Ga4TeSeS2 (space group P3m1), Br substituting for Te, 1 in 4
functional: PBE+D3(BJ)
cell parameter a: 3.769 Å
lattice parameter c: 15.76 Å
mean distance between the dopant and its 3 nearest neighbours: 2.627 Å
volume change per atom: -0.409 %

CoNiAs2 (space group Pnnm, no. 58), (001)-oriented surface, 12.7 Å slab
functional: DFT-PBE
mean distance to the closest neighbouring atom: 2.354 Å
height difference between the highest and lowest nuclei in the film: 11.12 Å
shortest interatomic distance d_min: 2.247 Å

zinc-blende CdTe, (110)-oriented surface, 11.7 Å slab
functional: DFT-r2SCAN
VBM depth below vacuum: 5.54 eV
measured: ionisation energy = 5.78 eV ((110) face, photothreshold)

Ta2O5 (space group Cmmm, no. 65), (010)-oriented surface, 6.5 Å slab
functional: DFT-PBE
VBM depth below vacuum: 5.58 eV

Ni2Cu3 (space group C2/m, no. 12), (100)-oriented surface, 10.8 Å slab
functional: r2SCAN+rVV10
remark: doubtful
density of states N(E) averaged over approximately EF ± 0.2 eV: 0.888 states/eV per atom

Pd5Ni (space group P-3m1), Au substituting for Pd (site 1 of 3), 1 in 20
functional: DFT-r2SCAN
density of states N(E) averaged over approximately EF ± 0.4 eV: 0.981 states/eV per atom
electron spin polarization in an energy window around EF: -40.31 %
largest local magnetic moment (spin contribution): 1.163 μ_B

ScAlN2 (space group P3m1, no. 156), Si_{N} center (next to 3 Al and 1 Sc), site fraction 1/18
functional: DFT-PBEsol
total spin moment ms of the cell: 1 μ_B
largest local magnetic moment (spin contribution): 0.201 μ_B

FeB-type TiSi (space group Pnma), (001) surface, 10.0 Å film
functional: DFT (LDA)
E_vac − EF: 4.29 eV

HfSnS3Se (space group P3m1, no. 156), As_{S} center (site 2 of 3), site fraction 1/12
functional: PET-OMat-S+D3(BJ) (machine-learned potential)
energy of substitution: 2.77 eV

Ge2CO2 (space group I-4m2, no. 119), two-dimensional (2D) nanosheet, 4-layer
functional: PBE+D3(BJ)
electron effective mass m*: 0.28 m₀

NaNCO (space group Cm, no. 8)
functional: DFT-r2SCAN
hole effective mass mh* harmonically averaged over directions: 2.469 m₀

Sc2O2Se (space group I4/mmm, no. 139)
functional: DFT-r2SCAN
atomic volume: 14.8 Å^3/atom